When the reaction O-H* + HfCl4 → O-HfCl3* + HCl at a full inhibitor layer of bis(dimethylamino)dimethylsilane (bound by SiMe2(NMe2)2 + H* → SiC4H12N* + C2H7N; 1.4 per nm²) on Cu₂O(100) with 5.6 bridging OH/nm² (model of native copper oxide) (lateral cell area 1.43 nm², under 10 Pa of gas) is calculated with transition-state theory on optB88-vdW//r²SCAN+rVV10 (remark: not checked against measurements; with estimated vibrations), the Arrhenius activation energy of the reaction from the adsorbed state at 250 °C is 1.06 eV, the log10[k(250 °C)/s⁻¹] for the adsorbed precursor state reacting is 2.9, the log10 of the backward rate constant (s⁻¹) at 250 °C is 10.5 and the log10 of the reaction probability per impingement at T = 250 °C is -0.8.

When the reaction of adsorbed cyclo[C(CHC)CH(O)CHCHCHCH] with adsorbed O to adsorbed cyclo[C(CHC)CH(O)CHCCHCH] and OH on Ru(10-11) is calculated with r²SCAN+rVV10//rev-vdW-DF2 (remark: the same calculation in rev-vdW-DF2 missed its lab check), the ETS − EIS, with the reactants adsorbed separately as the initial state is 1.50 eV.

We ran r²SCAN+rVV10 on Hf₀.₅Zr₀.₅O₂ (polar orthorhombic Pca2₁) doped with Be on 3.12% of the cation sublattice and charge-balanced by vacancies on 1.56% of O sites ((001)-oriented film at +2% biaxial strain, single Zr₁₆Hf₁₅BeO₆₃ special quasirandom structure) and found that its volumetric mass density is 7.747 g/cm3 and its effective polar phonon frequency is 287 cm^-1.

We ran r2SCAN on Sb on Ca's site in CaF2 (space group Fm-3m) and found that its N_unpaired (q = +1) is 0.0, its N_unpaired (q = -1) is 0.0, its N_unpaired (q = -2) is 1 and its N_unpaired (q = -3) is 0.0.